[DFT-PBEsol] W6Cu7 [R-3m], +1% uniaxial strain along [1-100]: density of states within about 0.4 eV of the Fermi level = 0.716 states/eV per atom, energy relative to the unstrained cell = 0.648 meV/atom, uniaxial stress, positive in tension = 1.812 GPa
[DFT-r2SCAN] Mo3VSe4Te4 [Pm], -4.5% uniaxial strain along [010]: density of states within about 0.4 eV of the Fermi level = 0.378 states/eV per atom